Q: What does r²SCAN+rVV10 give for an isolated slab with 8 metal-atom layers built from bulk antipolar Pbca HfO₂ in the (010) orientation (indexed on a 10.0 × 5.2 × 5.0 Å cell, bare) (remark: not checked against measurements; the k-mesh can miss a band edge)?
A: The E_vac − E_VBM averaged over both surfaces is 8.32 eV, the Eea averaged over the two sides is 4.36 eV and the calculated band gap (counting any surface states) is 4.0 eV.